Task: estimate the RPBE ΔSCF on r²SCAN+rVV10 geometries result for a surface Cu atom (bonded to 7 Cu, and to Cl of the adsorbate; 0.1 Å above the adsorbate-free surface's top heavy atom; one of 2 alike) beside the adsorbed product of the step SiH2Cl2 → SiH2Cl* + Cl* on clean Cu(110) (coverage 0.93 × 10¹⁴ cm⁻²) (remark: its lab check passed, but had no case like this; the product may have lower forms).
Answer: Cu 2p3/2 binding energy (referenced to the Fermi level, calibrated to one measured line) 932.39 eV and Cu 2p3/2 relative binding energy (substrate line set to zero) -0.42 eV